According to GGA-PBE, a neutral Si vacancy (site 2 of 2) in VWSi2C4 (space group P3m1) (32-atom cell, from the pure elements) has an E_form of 3.8 eV.
According to GGA-PBEsol, V_{Cd}^0 in CdZnSn2O6 (space group R3, rhombohedral) (relative to the pure elements, supercell of 40 atoms) has an E_form of 5.7 eV.
According to PET-MAD-S 1.6 (machine-learned potential), a neutral In-on-Ga antisite (site 2 of 6) in InGa3As2P2 (space group Pm) (32-atom cell, from the pure elements) has an E_form of 0.3 eV.
At the MACE-MPA-0+D3(BJ) (machine-learned potential) level, a neutral O vacancy (next to 1 Mg and 3 Zn) in MgZnO2 (space group P3m1) (32-atom cell, from the pure elements) shows an E_form of 4.9 eV.
At the r²SCAN level, V_{Au}^0 in Au2InGa2 (space group P63/mmc, hexagonal) (relative to the pure elements, supercell of 30 atoms) shows an E_form of 1.4 eV.
According to r²SCAN, Cu_{i}^0 in Y2ScInN4 (space group C2/m, monoclinic) (relative to the pure elements, supercell of 32 atoms) (remark: doubtful: it includes the strain energy of another functional's geometry) has an E_form of 4.5 eV.
At the SevenNet-l3i5 (machine-learned potential) level, V_{Ir}^0 in RuIrCo (space group P3m1, trigonal) (relative to the pure elements, supercell of 27 atoms) shows an E_form of 1.9 eV.
At the GGA-PBE level, Ru_{Al}^0 in B2 RuAl (space group Pm-3m, cubic) (32-atom cell, Al-rich growth conditions) shows an E_form of 3.7 eV.
According to WC, Cd_{Mg}^0 in MgCdTe2 (space group P3m1, trigonal) (relative to the pure elements, supercell of 36 atoms) has an E_form of 1.1 eV.
At the GGA-PBE level, V_{In}^0 in InAlO3 (space group R32, rhombohedral) (relative to the pure elements, supercell of 40 atoms) shows an E_form of 6.7 eV.
According to GGA-PBE, Al_{In}^0 in InGaAl2P4 (space group Pm, monoclinic) (relative to the pure elements, supercell of 32 atoms) (remark: doubtful: it includes the strain energy of another functional's geometry) has an E_form of -1.1 eV.
At the r²SCAN level, a neutral Si vacancy in FeB-type TiSi (space group Pnma) (32-atom cell, Si-rich) shows an E_form of 2.9 eV.
At the BLYP level, V_{Zn}^0 in Mg2CdZnO4 (space group Pmm2, orthorhombic) (relative to the pure elements, supercell of 32 atoms) (remark: doubtful: it includes the strain energy of another functional's geometry) shows an E_form of 3.4 eV.
According to GGA-PBEsol, V_{Nb}^0 in Li2TaNbO6 (space group R3, rhombohedral) (relative to the pure elements, supercell of 40 atoms) has an E_form of 17.8 eV.
According to GGA-PBEsol, a neutral Al vacancy (next to 6 Al, 2 Co, 2 Rh and 4 Ru) in RuRhCoAl3 (space group Amm2) (24-atom cell, from the pure elements) has an E_form of 4.4 eV.
At the GGA-PBEsol level, H_{i}^0 in AlVC2 (space group R3m, rhombohedral) (relative to the pure elements, supercell of 28 atoms) shows an E_form of 0.1 eV.
At the MACE-MPA-0 (machine-learned potential) level, V_{Zr}^0 in Ba2ZrSnO6 (space group Fm-3m, cubic) (relative to the pure elements, supercell of 40 atoms) shows an E_form of 14.9 eV.
At the GGA-PBE level, a neutral Al vacancy in GaAlN2 (space group P3m1) (36-atom cell, from the pure elements) shows an E_form of 8.8 eV.
According to GGA-PBE, a neutral Ni-on-Si antisite in TiNiSi2 (space group P4/mmm) (32-atom cell, from the pure elements) has an E_form of -0.7 eV.
According to GGA-PBE, Zn_{Li}^0 in LiZn3 (space group P63/mmc, hexagonal) (24-atom cell, Zn-rich growth conditions) has an E_form of -0.1 eV.
According to PBE+D3(BJ), Ge_{Si}^0 in Ge3Si3N8 (space group P-6, hexagonal) (relative to the pure elements, supercell of 28 atoms) (remark: doubtful: it includes the strain energy of another functional's geometry) has an E_form of 2.4 eV.
At the r²SCAN level, P_{i}^0 in 2H-AlP (36-atom cell, Al-rich growth conditions) (remark: doubtful: it includes the strain energy of another functional's geometry) shows an E_form of 4.9 eV.
At the MACE-MPA-0 (machine-learned potential) level, V_{Hf}^0 in HfOS (space group P213, cubic) (relative to the pure elements, supercell of 24 atoms) shows an E_form of 8.8 eV.
According to GGA-PBEsol, a neutral Ru interstitial in Ru (space group Fm-3m) (27-atom cell, from the pure elements) has an E_form of 7.9 eV.